| compound | space group | method | result | experiment |
|---|---|---|---|---|
| Sr8TiSn3O16 | Immm | r2SCAN, averaged at 300 K | mean hole mass 1.81 mₑ | - |
| rock-salt MnTe | - | r2SCAN+rVV10, averaged at 300 K | mean hole mass 0.28 mₑ | MnTe (hexagonal, P63/mmc): hole mass 0.3 m_e (single crystal, 6e+18 carriers per cm³, 100 K, p-type, from thermopower and resistivity) |
| rhombohedral Ba₂PbTeO₆ | R-3 | a calculation of effective masses (r2SCAN on HSE06's structure, without spin-orbit coupling) | mean hole mass 0.98 mₑ; density-of-states mass of the electrons 0.97 mₑ; electron mass in the lightest direction 0.47 mₑ; electron mass in the heaviest direction 0.47 mₑ; electrons' distance to the next band at their edge 2.14 eV; density-of-states mass of the holes 2.73 mₑ | - |
| rhombohedral GaCrO₃ | R3c | r2SCAN+U+rVV10, averaged at 300 K | mean hole mass 3.03 mₑ | - |
| rhombohedral CuInP₂Se₆ | R3 | a calculation of effective masses (r2SCAN on HSE06+D3's structure, without spin-orbit coupling) | mean hole mass 1.09 mₑ; density-of-states mass of the electrons 0.39 mₑ; electron mass in the lightest direction 0.16 mₑ; electron mass in the heaviest direction 1.81 mₑ; electrons' distance to the next band at their edge 1.03 eV; density-of-states mass of the holes 2.11 mₑ | - |
| rock-salt TlI | - | r2SCAN+rVV10, averaged at 300 K | mean hole mass 0.39 mₑ | - |
| 1T-HfS₂ | - | r2SCAN+rVV10, averaged at 300 K | mean hole mass 0.79 mₑ | - |
| orthorhombic In₃AsSe₂Br₂ | Imm2 | r2SCAN+rVV10, averaged at 300 K | mean hole mass 0.70 mₑ | - |